uncovered W(110) substrate, one impact of a neutral 15 eV Ar atom, incident along the normal, aimed at a point 0.1 Å from the middle of the widest gap between the top atoms, on a line that passes 1.57 Å from W at the top and 1.73 Å from W at the top, slab at 0 K, at the moment of the greatest force on the projectile / r²SCAN (remark: not checked against measurements; one trajectory, not a mean) / potential energy relative to the slab at rest and the projectile at infinity: 12.20 eV
gas-phase dissociation SnH2Me → SnH2 + CH3 / r2SCAN-D4//ωB97X-D3(BJ) (remark: not checked against measurements) / BDE at 0 K: 1.70 eV
reaction Ni(tmeda)Cl2(g) + 11/3 AlH3(N(CH3)3)(g) → NiAl3(s) + 2/3 AlCl3(g) + tmeda(g) + 11/3 N(CH3)3(g) + 11/2 H2(g), tmeda: tetramethylethylenediamine / optB88-vdW//rev-vdW-DF2 (remark: this method missed its lab check, putting depositions too far uphill) / E_elec(products) − E_elec(reactants): -2.25 eV / ΔG at 200 °C with each gas at 1 bar: -6.30 eV / ΔG at 300 °C with each gas at 1 bar: -7.07 eV / ΔG at 400 °C with each gas at 1 bar: -7.85 eV
body-centred cubic W(110) / melt-quenched TiN / body-centred cubic W(110) structure with a TiN thickness near 10 Å, lowest total energy among 3 small samples, stack order bottom → top, close-packed rows aligned parallel / PBEsol + Landauer transport (remark: the same calculation in r2SCAN missed its lab check on sharp joins of pure metals; a learned potential made the glass; the film is partly ordered) / specific resistance: 3.84 fΩ m² / 1 − T̄ (T̄ = mean electron transmission probability): 77.3 % / Landauer G/A: 0.2016 ×10¹⁵ S/m²